Computed values

Within r2SCAN with semicore states, the 24 Zn atoms in InGaZnO4 in a low-density amorphous state at 5.24 g/cm³ (defect-free quenched configuration #6) (remark: such values missed their lab check; a learned potential made the glass) is found to have an overall mean magnitude of the ⁶⁷Zn NMR quadrupolar coupling C_Q of 28.7 MHz, an average absolute ⁶⁷Zn NQCC (C_Q) across the 3 sites bonded to 3 O atoms of 51.9 MHz, an average absolute ⁶⁷Zn NQCC (C_Q) across the 18 sites bonded to 4 O atoms of 26.3 MHz and an average absolute ⁶⁷Zn NQCC (C_Q) across the 3 sites bonded to 5 O atoms of 19.7 MHz.